HSE12s run on In2Sr3As4 (space group C2/m, no. 12) finished: electron effective mass m* = 0.33 m0
DFT (PBEsol) run on wurtzite AlN, aluminum-site palladium (Pd_{Al}), 1 in every 36 substituted finished: total spin magnetic moment of the cell = 3 μ_B, max. atomic spin moment m_s = 1.090 μ_B
HSE06 hybrid DFT run on GaZn3Ag12 (space group P4/mmm, no. 123), neutral silver vacancy (V_{Ag}) (site 4 of 5), 32 atoms per supercell, pure elements as reference (remark: doubtful: it includes the strain energy of another functional's geometry) finished: E_f = 0.59 eV
LAK run on CdAt2 (space group R-3m), sheet, 4 layers finished: electron affinity (EA) = 4.03 eV
r2SCAN meta-GGA run on AlCu3 (space group P63/mmc, no. 194), neutral hydrogen interstitial (H_{i}), 24-site supercell, μ_Al at the Al-rich limit finished: E_f = 0.56 eV
HSE06 hybrid DFT run on RuSr2NaO6 (space group P21/c, no. 14), neutral strontium-on-sodium antisite defect (Sr_{Na}), 40 atoms per supercell finished: computed electronic gap between occupied and empty levels = 0.447 eV, total spin magnetic moment of the cell = 5 μ_B, max. atomic spin moment m_s = 1.125 μ_B
HSE06 hybrid DFT run on BaTlSb (space group P63mc) (remark: doubtful: it includes the strain energy of another functional's geometry) finished: ΔE_f = -0.78 eV atom⁻¹
HSE06 hybrid DFT run on WV2O6 (space group P42/mnm), Ta substituting for V, 1 in 8 (remark: doubtful: the cell isn't fully relaxed) finished: electronic DOS in a window of about ±0.4 eV centered on the Fermi energy = 0.021 states/eV per atom, electron spin polarization in an energy window around E_F = 97.26 %, total spin magnetic moment of the cell = 16 μ_B, max. atomic spin moment m_s = 2.108 μ_B